First-principles data

r2SCAN meta-GGA run on P replacing Si near the interface of SiO2 on Si(001), in the silicon, 2.7 Å away from interface 1 (remark: one site in one model; one charge is only metastable; includes a wider rearrangement of the stack; the same calculation in HSE06 missed its lab check) finished: ε(0/-1) − E_VBM, Si = 0.98 eV